First-principles data

Formula  Symmetry  Theory  Result
AuICl2  No. 12  r2SCAN+D4  calculated least direct gap 1.34 eV
FeSbTe  No. 14  HSE06 hybrid DFT  calculated band gap 1.19 eV
Sn2ClF3  No. 63  HSE06 hybrid DFT  calculated least direct gap 3.76 eV
LaIrSi-type PtBaAs  -  r2SCAN meta-GGA  lowest plasma frequency of any direction 1.47 eV; highest plasma frequency of any direction 1.47 eV; root-mean-square Fermi velocity 2.83 10⁵ m/s; resistivity times mean free path 70.1 10⁻¹⁶ Ω m²; resistivity times mean free path, along the best axis 70.1 10⁻¹⁶ Ω m²; resistivity times mean free path, along the worst axis 70.1 10⁻¹⁶ Ω m²
TcMoP2  No. 187  r2SCAN meta-GGA  formation energy -0.63 eV per atom
MgPb3I8  No. 166  optB86b-vdW  density 5.74 g/cm³; energy above competing phases 16 meV/atom
Ni2Y2I  No. 187  r2SCAN+rVV10  formation energy -0.72 eV per atom
Pb3IBrF4  No. 107  r2SCAN+rVV10  static dielectric constant 47.7